{"compound": "Ni₂₀B₆As₃", "space_group": "Fm3̄m, #225", "method": "r²SCAN", "E_form [eV/atom]": -0.2}
{"compound": "Sr₂LuNbO₆", "space_group": "I4/m, #87", "method": "HSE06", "calculated minimum direct band gap [eV]": 4.91}
{"compound": "LiMn₃AsTe₂", "space_group": "P2₁/m, #11", "method": "r²SCAN", "ρ_calc [g/cm³]": 4.68, "cohesive energy [eV/atom]": 3.31}
{"compound": "xenotime-type scandium arsenate", "method": "HSE06", "calculated band gap [eV]": 6.1}
{"compound": "RbY₂Cl₇", "space_group": "Cmmm, #65", "method": "r²SCAN", "calculated minimum direct band gap [eV]": 4.23}
{"compound": "Ti2BS", "space_group": "P63/mmc", "method": "PBE", "ρ_calc [g/cm³]": 4.32, "signed distance to the hull of all other phases (positive above) [meV atom⁻¹]": 88, "cohesive energy [eV/atom]": 6.07, "Fermi-level density of states [per eV per atom]": 0.58}
{"compound": "RhVO4H", "space_group": "P2/m", "method": "r²SCAN", "ρ_calc [g/cm³]": 5.87, "signed distance to the hull of all other phases (positive above) [meV atom⁻¹]": 72, "cohesive energy [eV/atom]": 5.04, "Fermi-level density of states [per eV per atom]": 0.21}
{"compound": "IrPt₈", "space_group": "R3̄, #148", "system": "spin-paired calculation", "method": "r²SCAN", "shear modulus G [GPa]": 73.5, "Young's modulus E [GPa]": 203}